{"formula": "GaN", "sg": "P6₃mc, No. 186", "case": "interstitial Mg atom at an edge-type threading dislocation (a-type), Burgers vector 1/3⟨11-20⟩, line along [0001], glide plane (1-100), core structure: 8 ring, one defect per 10.4 Å of line", "xc": "DFT (r2SCAN)", "remark": "this method missed its lab check in Si; the clean core has a lower form, which was corrected for; the core shifts or is rebuilt, so it depends on the defects' spacing", "binding energy to the dislocation (positive = attractive) for a mid-gap Fermi level, charge state +1 at the core and +2 in the bulk [eV]": 4.04}